DFT results

With rev-vdW-DF2, we obtain for CS2 in P4_2/mnm a calculated band gap of 2.8 eV.
With rev-vdW-DF2, we obtain for 1T-HfTe2 in P-3m1 (-3.6% biaxial strain in the (0001) plane) a calculated band gap of 0.0 eV.